PBE0-D3(BJ)//ωB97X-D3(BJ) gives gaseous Hf(SiH3)4 (name: tetrakis(silyl)hafnium) (remark: not checked against measurements) an IP_vert of 8.71 eV, an AIE (cation rearranges) of 6.75 eV, an electron affinity at the fixed neutral geometry of 1.93 eV, an electron affinity (adiabatic) of 2.24 eV and a VDE (anion) of 2.39 eV.